First-principles data

[LAK on r2SCAN geometries] amorphous Ga-Zn oxide (Ga:Zn = 5:1), Ga atom (bonded to 4 O; 3.32 Å from the defect) at an O vacancy holding one H (charge +1; as H on metal; the missing O was bonded to 3 Ga; nearest metals Ga at 1.7 Å, Ga at 1.8 Å, Ga at 2.6 Å, Ga at 3.3 Å and Ga at 3.4 Å) (remark: such values missed their lab check; a learned potential made the glass; includes a lasting rearrangement of the glass): C_Q(⁷¹Ga) = 26.1 MHz
[LAK on r2SCAN geometries] amorphous In-Ga-Zn oxide (In:Ga:Zn = 2:3:1), Ga atom (bonded to 4 O; 2.75 Å from the defect) at an O vacancy with one H 5.5 Å away (charge +1; as H on metal; the missing O was bonded to 1 In and 2 Ga; the metals nearest to the vacant site are Ga at 1.8 Å, Ga at 2.1 Å, In at 2.3 Å, Ga at 2.8 Å and Ga at 3.3 Å) (remark: such values missed their lab check; a learned potential made the glass; the sign means little, as η is near 1): C_Q(⁷¹Ga) = -17.0 MHz